Simulation summary

According to LDA, Co₅PbGe (P4/mmm, tetragonal) has a volume of 12.6 Å³/atom.